Simulation summary

According to DFT (PBEsol), tetragonal SnMoW (space group I4/mmm) (+1% biaxial strain in the (001) plane, other dimensions held) has a density of states within about 0.2 eV of the Fermi level of 0.360 states/eV per atom, an energy relative to the unstrained cell of 4.747 meV/atom and a mean in-plane stress, positive in tension of 3.936 GPa.
According to r2SCAN meta-GGA, Ca2Li2SeTeF2 (space group P4mm) has a formation energy of -2.57 eV/atom.
At the revTPSS level, trigonal MoTi2HfN4 (space group P3m1) shows a formation energy of -1.32 eV/atom.
According to HSE06 hybrid DFT, tetragonal CuRuTi4 (space group P4/mmm) (on the lattice of Ti4RuAg) has a density of states within about 0.2 eV of the Fermi level of 0.482 states/eV per atom.
At the HSE06 hybrid DFT level, tetragonal Zn2CaSr3 (space group P4/mmm) shows a formation energy of -0.09 eV/atom.
At the PBEsol+U level, orthorhombic CoGdSi3 (space group Fmm2) shows a magnetic moment of 1.40 μB/atom.
At the DFT-LDA level, trigonal SnGaSe3 (space group P-31m) shows a formation energy of -0.28 eV/atom.
According to BEEF-vdW, monoclinic AlGa3N3Sb (space group Cm) (-1.2% biaxial strain in the (001) plane) has a volume of 15.1 Å³/atom.
At the MACE-MPA-0 (machine-learned potential) level, Ca2HfTiSb4 (space group P2/m) shows a bulk modulus of 50 GPa.
According to GW (G₀W₀@r2SCAN), orthorhombic SnSi5 (space group Imm2) has a computed band gap of 0.92 eV.
At the HISS level, rhombohedral ZnHg3MgTe5 (space group R3m) shows a computed band gap of 0.86 eV.
At the DFT (PBEsol) level, orthorhombic Ag5Pd (space group Cmmm) (+1.6% biaxial strain in the (100) plane) (remark: without LO-TO splitting) shows a highest zone-center phonon of 181 cm-1.
At the DFT (PBEsol) level, rhombohedral In2ScKBr6 (space group R3) shows a bulk modulus of 14 GPa.
At the DFT-LDA level, NOF (space group P212121) shows a volume of 12.7 Å³/atom.
At the DFT (PBEsol) level, trigonal HfCu2P2 (space group P-3m1) (at 8 GPa) shows a volume of 14.1 Å³/atom.
According to DFT (PBEsol), tetragonal InSc3N4 (space group I4/mmm) (at 1.5 GPa) has a volume of 11.4 Å³/atom.
At the DFT (PBEsol) level, orthorhombic TiAgNaRb2Se4 (space group C222) (at 2 GPa) shows a computed smallest direct gap of 1.230 eV.
According to HSE06 hybrid DFT, orthorhombic BiLi4RbCsSb (space group Pmm2) (remark: without LO-TO splitting) has a highest zone-center phonon of 390 cm-1.
At the DFT (PBEsol) level, monoclinic Ga2In3P2As3 (space group C2) shows a lowest optical phonon at the zone centre (negative if imaginary) of 68.78 cm⁻¹.
At the HSE03 level, tetragonal ZrS (space group P4/nmm) (+2% biaxial strain in the (001) plane) shows a computed band gap of 0.00 eV. In the lab, unstrained ZrS (NaCl type, Fm-3m) shows a band gap of 0 eV (a metal, no gap).
At the DD-r2SCANH level, CsMgInBr2Cl4 (space group C2) shows a computed smallest direct gap of 6.749 eV.
According to DFT (PBEsol), orthorhombic CuIrHf (space group Cmcm) (-1.5% biaxial strain in the (010) plane) has a volume of 15.6 Å³/atom.
According to SevenNet-l3i5 (machine-learned potential), Ba4Ta2O9 (space group P63/m) has a formation energy of -2.96 eV/atom.
According to HSE06 hybrid DFT, Ba2Bi3 (space group Immm) has a formation energy of -0.89 eV/atom.
According to r2SCAN+SOC, HfTiIr2 (space group Imma) has a volume of 16.1 Å³/atom.
According to r2SCAN+D3(BJ), monoclinic Pt2TiSe5Te (space group Cm) (at 1.5 GPa) (remark: without LO-TO splitting) has a highest zone-center phonon of 313 cm-1.
According to DFT (PBEsol), Mg2In (space group Immm) has a resistivity at 300 K of 5.5 μΩ cm.
At the N12-SX level, TiTa3 (space group P4/mmm) shows a density of states within about 0.2 eV of the Fermi level of 1.148 states/eV per atom and a mean Fermi velocity of 5.600 10⁵ m/s.
According to rSCAN, MgHgSi2P4 (space group I-4) has a computed smallest direct gap of 1.843 eV.
At the r2SCAN meta-GGA level, rhombohedral Cd3Mg2S3Se2 (space group R3m) (+1.5% biaxial strain in the (0001) plane) shows a lowest optical phonon at the zone centre (negative if imaginary) of 28.13 cm⁻¹.
According to optB88-vdW, trigonal NbHfN2 (space group P-3m1) has a density of states within about 0.2 eV of the Fermi level of 0.297 states/eV per atom.
At the HSE06 hybrid DFT level, Ba4N2HCl (space group R-3m) shows a bulk modulus of 39 GPa.